Computed values

Ba₃Cl₂Sn, (010)-oriented slab, thickness ≈ 10 Å, indices referred to the ordered cell, Ca substituted for the outermost Ba | BLYP | calculated smallest direct gap: 0.211 eV
BaCu4As2 (R-3m) | MS-PBEl (remark: doubtful: it includes the strain energy of another functional's geometry) | formation energy: -0.4 eV per atom
ordered Zr₀.₇₅Ti₀.₂₅V₂N (I4mm) | PET-OMat-S (machine-learned potential) | formation energy: -0.9 eV per atom
Ca₂Ni₃O₈ (C2/m), (110)-oriented surface, d_slab = 10.0 Å | BEEF-vdW | calculated band gap: 0.2 eV
Hf4C3N (P4/mmm), (110) surface, 9.2 Å film | r2SCAN | density of states within about 0.2 eV of the Fermi level: 0.159 states/eV per atom
La₂PdRh₂ (P4/mbm), (100)-oriented surface, d_slab = 3.7 Å | PBEsol | work function: 3.0 eV
AlMo₂W₃ (Cm) | PBEsol | density of states within about 0.4 eV of the Fermi level: 0.564 states/eV per atom | shear modulus (Hill average): 122.0 GPa | Young's modulus (Hill average): 316.5 GPa | highest zone-centre vibration of the computed cell: 329.0 cm⁻¹ | energy of mixing from Mo5Al and W5Al in the C2/m structure: -15.13 meV/atom | Poisson's ratio (Hill average): 0.297
ordered In₀.₅Ga₀.₅P (P3m1), (11-20)-oriented surface, d_slab = 4.0 Å | PBEsol | ionization potential: 5.7 eV
Au₂Ga₂MgSr (C2/m) | PBEsol | density of states within about 0.4 eV of the Fermi level: 0.361 states/eV per atom
OSb₂Sr₂Zn₂ (P6₃/mmc), neutral missing strontium atom (3-fold site), cell size N_atoms = 42 | r2SCAN (remark: doubtful: the moment doesn't fit the electron count, so bands are partly filled on this k-mesh) | net spin moment of the cell: 0.851 μB | largest spin moment on one atom: 0.048 μB
Ti2NbPd (P4/mmm) | SOGGA (remark: doubtful: it includes the strain energy of another functional's geometry) | formation energy: -0.3 eV per atom
CePtZn (Pnma), (001)-oriented surface, d_slab = 4.0 Å | PET-OMat-S (machine-learned potential) | surface energy: 0.6 J/m²
Co₃Fe₆MnNi₆ (I4mm) | r2SCAN | density of states within about 0.4 eV of the Fermi level: 0.824 states/eV per atom | spin polarisation near the Fermi level: -65.16 % | largest spin moment on one atom: 3.457 μB | energy of mixing from Mn2Fe3Ni3 and Co2Fe3Ni3 in the P4mm structure: 22.75 meV/atom
K2SBr6 (Fm-3m) | PET-MAD-S 1.6+D3(BJ) (machine-learned potential) | formation energy: -1.1 eV per atom
AcOPZn (P4/nmm), (100)-oriented surface, d_slab = 10.2 Å | HISS | calculated smallest direct gap: 2.084 eV
YInSe3 (P21/m), (010) surface, 14.5 Å film | HSE06 (remark: doubtful: the cells may differ in a second way, such as a distortion that only some of them made, so their differences needn't come from the stated change) | calculated band gap: 2.6 eV